Calculated properties

1. Pt2PdMnO6 (P1): r2SCAN+U net magnetic moment 0.50 μB/atom
2. B2O3 (Fdd2): hybrid DFT (HSE06) net magnetic moment 0.00 μB/atom
3. BONH2 (P21/c): HSE06+D3 net magnetic moment 0.00 μB/atom
4. Bi2Mg3Li3CsSe2 (I-4m2): r2SCAN+rVV10 net magnetic moment 0.00 μB/atom
5. Zn3BaS4 (I-42m): DFT (r2SCAN) net magnetic moment 0.00 μB/atom
6. KNa4Ca4(AsO4)4F (I-4): DFT (r2SCAN) net magnetic moment 0.00 μB/atom
7. Ti2SnO6 (C2/c): DFT (r2SCAN) net magnetic moment 0.00 μB/atom
8. Ti7Ta4O24 (Pmmm): r2SCANh net magnetic moment 0.00 μB/atom
9. chalcopyrite ZnSiP2 (I-42d): r2SCAN+rVV10 net magnetic moment 0.00 μB/atom
10. Nb4Ta9O10 (P4/mmm): DFT (r2SCAN) net magnetic moment 0.00 μB/atom
11. CsTlCdTe2Se (Cc): r2SCAN+rVV10 net magnetic moment 0.00 μB/atom
12. SiB2S3 (R-3m): DFT (r2SCAN) net magnetic moment 0.00 μB/atom
13. Zn2BaAs2 (P-3m1): DFT (r2SCAN) net magnetic moment 0.00 μB/atom
14. Si11As4 (P-3m1): DFT (r2SCAN) net magnetic moment 0.00 μB/atom
15. Ba3RbO2 (P21/m): DFT (r2SCAN) net magnetic moment 0.00 μB/atom
16. AlInMgS4 (P2/m): r2SCAN+rVV10 net magnetic moment 0.00 μB/atom
17. CdNaAs (Pbca): HSEsol net magnetic moment 0.00 μB/atom
18. PtGeIrAsS2 (Pca21): r2SCAN+rVV10 net magnetic moment 0.00 μB/atom
19. Al3GaB4 (R-3m): DFT (r2SCAN) net magnetic moment 0.00 μB/atom
20. Ta3YO6 (P63/mcm): DFT (r2SCAN) net magnetic moment 0.00 μB/atom
21. MgMnVB2O6 (P2/m): DFT (r2SCAN) net magnetic moment 0.00 μB/atom
22. Sn43Cs6H6 (R32): DFT (r2SCAN) net magnetic moment 0.00 μB/atom
23. Li2Te (P4/nmm): DFT (r2SCAN) net magnetic moment 0.00 μB/atom
24. ThLiSb2 (Pbcm): optB86b-vdW net magnetic moment 0.00 μB/atom
25. Al4Mg2Ca3Si4P2 (C2/m): DFT (r2SCAN) net magnetic moment 0.00 μB/atom
26. Al6O19P4 (C2): DFT (r2SCAN) net magnetic moment 0.00 μB/atom
27. SnIrHf (P-62c): DFT (r2SCAN) net magnetic moment 0.00 μB/atom
28. Bi9Te (R3m): r2SCAN+rVV10 net magnetic moment 0.00 μB/atom
29. InRh2P (Pmmn): DFT (r2SCAN) net magnetic moment 0.00 μB/atom
30. GaInN2 (Pna21): r2SCAN+rVV10 net magnetic moment 0.00 μB/atom
31. Pd6ZrLu (Fm-3m): DFT (r2SCAN) net magnetic moment 0.00 μB/atom
32. AlLa3O6 (Cmc21): hybrid DFT (HSE06) net magnetic moment 0.00 μB/atom